Simulation summary

orthorhombic BaIS (space group No. 71) | PET-MAD-S 1.6 (machine-learned potential) | lowest optical phonon frequency at Γ (imaginary shown as negative) 43.01 cm^-1 | mean κ$_{lat}$ (T = 300 K) 1.901 W m⁻¹ K⁻¹ | directionally averaged lattice thermal conductivity at 300 K without isotope scattering 1.903 W m⁻¹ K⁻¹
GaAl6Sb7 (space group R3m) | PBEsol+D3(BJ) | calculated smallest direct gap 0.760 eV
monoclinic NiSnZr$_2$ (space group No. 11) | r2SCAN | density of states within about 0.2 eV of the Fermi energy 0.823 states/eV per atom
trigonal CdSb$_2$ (space group No. 164) | HSE06 | formation enthalpy 0.07 eV/atom
hexagonal Ni$_3$Si$_2$Zn (space group No. 191) | MACE-MPA-0 (machine-learned potential) | formation enthalpy -0.39 eV/atom
RhPtAl2 (space group P4/mmm) | HSE03 | incompressibility 210 GPa
trigonal Ge$_2$SiSn (space group No. 156), at 4.5 GPa | r2SCAN | atomic volume 23.5 A^3/atom
CsHg2GaSe4 (space group I222) | HSE06 | formation enthalpy -0.71 eV/atom